| crystal | space group | method | K_0 [GPa] |
|---|---|---|---|
| TiNbMoN3 | Cm | PBEsol | 338 |